PET-OMAD-S (machine-learned potential) predicts that Hf$_{6}$CN$_{3}$ (space group Pm) (remark: without LO-TO splitting) has a highest-frequency Γ mode without LO–TO splitting of 615 cm⁻¹. DFT-PBEsol predicts that AgLiCl$_{2}$ (space group R$\bar{3}$m) (uniaxial strain ∥ [1$\bar{1}$00]: +1.6%) (remark: without LO-TO splitting) has a highest-frequency Γ mode without LO–TO splitting of 272 cm⁻¹. DFT-PBEsol gives GeSiC$_{2}$ (space group R3m) (lattice fixed to that of SnSiC$_{2}$) (remark: without LO-TO splitting) a highest-frequency Γ mode without LO–TO splitting of 660 cm⁻¹. DFT (LDA) gives GeSi$_{7}$ (space group Pmm2) (sheared by +1.5% between the [100] and [010] axes) (remark: without LO-TO splitting) a highest-frequency Γ mode without LO–TO splitting of 513 cm⁻¹. SevenNet-l3i5 (machine-learned potential) gives monoclinic AlNbO4 (space group C2/m) (-3% biaxial strain in the (001) plane) (remark: without LO-TO splitting) a highest-frequency Γ mode without LO–TO splitting of 925 cm⁻¹. DFT-PBEsol predicts that InScN$_{2}$ (space group P4/mmm) (uniaxial strain ∥ [100]: -1.5%) (remark: without LO-TO splitting) has a highest-frequency Γ mode without LO–TO splitting of 499 cm⁻¹. DFT-PBEsol predicts that ZnCdSSe (space group P3m1) (remark: without LO-TO splitting) has a highest-frequency Γ mode without LO–TO splitting of 279 cm⁻¹. MACE-MPA-0+D3(BJ) (machine-learned potential) gives YSc2N3 (space group P-3m1) (-1.6% biaxial strain in the (0001) plane) (remark: without LO-TO splitting) a highest-frequency Γ mode without LO–TO splitting of 663 cm⁻¹.